First-principles data

r2SCAN meta-GGA gives NiIr2Si (I4/mcm) a Ni spin moment magnitude (with SOC) of 0.39 μB and a total spin magnetization with SOC of 0.51 μB per formula unit.

r2SCAN meta-GGA gives Pt2Rh6Co (C2/m) a Co spin moment magnitude (with SOC) of 2.30 μB, a Rh spin moment magnitude (with SOC) of 0.36 μB and a total spin magnetization with SOC of 4.59 μB per formula unit.

r2SCAN meta-GGA gives Cs3CmF6 (P21/c) a Cm-site μ_spin magnitude (incl. SO coupling) of 6.19 μB and a total spin magnetization with SOC of 6.84 μB per formula unit.

r2SCAN meta-GGA gives Ca2PuZrN4 (P2/m) a Pu spin moment magnitude (with SOC) of 3.42 μB.